{"formula": "layered Ruddlesden-Popper perovskite Ca₂SnO₄", "case": "stress-free", "xc": "r2SCAN+rVV10", "remark": "not checked against measurements", "energy relative to 1 perovskite CaSnO3 + 1 rock-salt CaO [meV per formula unit]": 168.9}